DFT results

LC-ωPBE-D3(BJ)/SMD//B3LYP-D4 predicts that the etch reaction of GeH(GeH3)2-GeH3 with N(CH3)4⁺/OH⁻ (germanium cluster model, Ge-Ge bond breaking, aqueous) (3 additional explicit water molecules, 1 M preassociated etchant, direct pathway without adduct formation) (remark: this method missed its lab check; the change with temperature is unreliable; ωB97M-V's barriers for Ge and SiGe are far above those from measured etch rates) has a log10(k_Eyring/s⁻¹) per bond at 80 °C with 1 mol/L pre-associated etchant of -5.0. r²SCAN+rVV10//rev-vdW-DF2 gives Ir(CH2CHCH2)(CO)3* → Ir(CH2CHCH)(CO)3* + H* on Ir(111) (remark: the same calculation in rev-vdW-DF2 missed its lab check; the barrier may be far too high, as the path may not begin at the reactant's lowest pose; it probably has a faster way to split) an apparent activation energy relative to the gas-phase reactant of -3.98 eV. DFT (r2SCAN) predicts that an O atom (bonded to 3 In at 2.03 to 2.10 Å) in amorphous In-Zn oxide (In:Zn = 1:3) (defect-free, quenched sample 7) (remark: such values missed their lab check; a learned potential made the glass) has a ¹⁷O QCC (C_Q) of 3.87 MHz and an EFG asymmetry parameter η of 0.36. HSE06 ΔSCF on r²SCAN+rVV10 geometries gives an O atom (in C2H7O3Sn; bonded to H and Sn) of the adsorbed product of the step O-Sn(OMe)3* + H2O → O-Sn(OH)(OMe)2* + MeOH (earlier: Sn(OMe)4 monomer binds at O-H and loses OMe as MeOH) on a-InGaZnO4 (6.9 OH/nm²) (surface concentration Γ = 0.86 nm⁻²) (remark: not checked against measurements; one small patch, and a learned potential made the glass; the surface is metastable, as it has a lower form; the product may have lower forms) an EB(O 1s) − EB(O 1s of O bonded to 2 H in gas-phase H2O) of -3.06 eV. r²SCAN + harmonic transition-state theory gives a terminal O with a dangling bond, attached to one Si, near the interface of SiO2 on Si(001) in model 3 (5.3 Å into the amorphous SiO2 from interface 1, total charge 0, reaction: O-H + H′2 → O-H′ + HH′) (remark: one path at one site in one model; only H's modes are counted; no tunnelling; the same calculation in HSE06 missed its lab check) a KIE (kH/kD) of the forward reaction at 125 °C of 3.2 and a KIE (kH/kD) of the forward reaction at 400 °C of 2.6. B3LYP-D4/C-PCM gives the aqueous oxidation of the Ge-H bond of Ge(GeH3)3-H (a cluster model of germanium) by ClO⁻ (3 further explicit waters, etchant at 1 mol/L, one-step oxidation) (remark: this method missed its lab check; B3LYP-D4 and ωB97M-V disagree, so the saddle may be misplaced; only the oxidant's O transfer was searched, and its Cl transfer may be much faster; ωB97M-V's barriers for Ge and SiGe are far above those from measured etch rates) a Gibbs free energy rise ΔG (25 °C, between the two barrier-defining points of ωB97M-V) of 72.8 kJ mol⁻¹. r²SCAN ΔSCF on r²SCAN+rVV10 geometries predicts that a C atom (in CH3S; bonded to 3 H and S) of reacted MeSH (split into CH3S (on Hf) and H (on O)) on clean monoclinic HfO2(-111) surface (surface concentration Γ = 0.76 nm⁻²) (remark: its lab check passed, but had no case like this; other products may be lower) has an EB(C 1s) (adsorbate-free surface E_vac = 0, calibrated to one experimental line) of 290.15 eV. hybrid DFT (HSE06) gives a Si dangling bond (backed by two Si and one O) near the interface of HfO2/SiO2 on Si(001) (model 2) (0.5 Å into the Si from interface 1, the upper (001) face of Si against SiO2, total charge 0, reaction: Si• + HF → Si-F + H) (remark: one path at one site in one model; the released atom ends up bonded, not free; an end point may not be fully relaxed; the reactants have a lower arrangement; not checked against measurements) a ΔE‡ (forward) of 0.98 eV and a total-energy change from initial to final state of -2.00 eV. r²SCAN on HSE06 geometries predicts that the Ge-N pair (Ge_Zr–N_O) in m-zirconium dioxide (charge 0, spin 1/2, on the O site with 3 Zr at a mean 2.09 Å, about C1 symmetry, nucleus: O with 1 Ge at 2.00 Å and 3 Zr at 2.18 to 2.34 Å, 2.9 Å from the atom with the most spin) (remark: this charge is never the stable one; in a test radical the isotropic part was over 25% off the all-electron value) has an isotropic ¹⁷O hyperfine constant A_iso of -3.78 MHz and an anisotropic ¹⁷O hyperfine coupling constant b (A∥ = a + 2b) of -3.08 MHz. rev-vdW-DF2 gives O2 adsorbed on Ru(0001) precovered with 9.8 CO per nm² (1.02 nm² cell) (remark: this method missed its lab check on clean surfaces) a surface binding energy of the adsorbate, Eb (negative if bound) of -1.87 eV. optB88-vdW//rev-vdW-DF2 gives the reaction SiCH3* → CH3* + Si* on Co/Si-terminated CoSi(100) precovered with 6.8 N per nm² (in-plane cell area 1.17 nm²) (remark: the same calculation in rev-vdW-DF2 missed its lab check on clean surfaces' barriers; the layer has a lower arrangement that the search missed; the surface itself rearranges; counts from the reactant's rearranged layer; may include a further rebuilding of the surface) a change in transition-state energy from the clean surface, with both energies relative to the gas of 0.07 eV. LAK on r²SCAN geometries gives an O atom (bonded to 4 In; 3.89 Å from the defect) at an O vacancy (charge +2; the missing O was bonded to 4 In; nearest metals In at 2.2 Å, In at 2.4 Å, In at 2.5 Å, In at 2.8 Å and Zn at 3.3 Å) in non-crystalline In–Ga–Zn oxide with [In]:[Ga]:[Zn] = 3:1:1 (remark: such values missed their lab check; a learned potential made the glass; includes a lasting rearrangement of the glass) a ¹⁷O QCC (C_Q) of -2.47 MHz.